DFT results

formula & symmetry & system & functional & result \\
\hline
MoSiC2 & P63mc & - & GGA-PBEsol & lattice constant a 3.091 Å; lattice constant c 11.11 Å; density 5.346 g/cm³; mean distance to the nearest neighbour 1.925 Å; shortest distance from Si to its first shell of neighbours 1.873 Å; longest distance from Si to its first shell of neighbours 1.941 Å \\
La3AlC & Pm-3m & +1.5% biaxial strain in the (001) plane & PBE+D3(BJ) & density of states within about 0.2 eV of the Fermi level 0.721 states/eV per atom; energy relative to the unstrained cell 4.523 meV/atom; mean in-plane stress, positive in tension 1.758 GPa \\